{"compound": "SrLaIr₂Ge₄", "space_group": "Amm2", "method": "PET-OMAD-S (machine-learned potential)", "G_Hill [GPa]": 27.78, "Hill-averaged Young's modulus [GPa]": 75.90, "ν (Hill average)": 0.366, "polycrystalline longitudinal elastic wave velocity v_l [km s⁻¹]": 3.812, "transverse elastic wave velocity in the polycrystal [km s⁻¹]": 1.752, "elastic Debye temperature θ_D [K]": 214.1}
{"compound": "Ag₃BrI₂", "space_group": "Imm2", "method": "MVS", "computed band gap E_g [eV]": 2.4}
{"compound": "FeAg₄Pd₂Cu₂", "space_group": "Cm", "method": "GGA-PBEsol", "volume [Å³/atom]": 15}
{"compound": "Rb2MgClBr3", "space_group": "Immm", "system": "(100) surface, 12.5 Å film", "method": "GGA-PBEsol", "EA [eV]": 2.1}
{"compound": "(112̄0)-oriented In₂Ga₂PSb₃ surface", "space_group": "P3m1", "system": "4.3 Å thick film", "method": "r²SCAN+D3(BJ)-ATM", "surface energy σ [J/m^2]": 0.5}
{"compound": "Pt2AuAg8", "space_group": "C2/m", "system": "(001) surface, 12.2 Å film", "method": "HSEsol", "DOS within ~0.2 eV of E_F [states/eV per atom]": 0.257}
{"compound": "(112̄0)-oriented LaYZn₂In₂ surface", "space_group": "P3̄m1", "system": "9.3 Å thick film", "method": "PET-MAD-S 1.6 (machine-learned potential)", "surface energy σ [J/m^2]": 1.2}
{"compound": "(0 1 0)-oriented Mg₂Cd₃Se₂Te₃ surface", "space_group": "Imm2", "system": "4.5 Å thick film", "method": "HSE", "computed E_g^dir [eV]": 2.751}